First-principles data

compound  symmetry  system  functional  Re–O nearest-neighbour bond length for charge +4 [Å]  off-centre displacement of the Re atom at charge +4 [Å]  Re–O nearest-neighbour bond length for charge +3 [Å]  off-centre displacement of the Re atom at charge +3 [Å]  Re–O nearest-neighbour bond length for charge +2 [Å]  off-centre displacement of the Re atom at charge +2 [Å]
MgZnO₂  Pmc2₁  Re incorporated on the Mg sublattice (ReMg), an ordered alloy  DD-RSH-CAM  1.76  0.26  1.83  0.30  1.84  0.37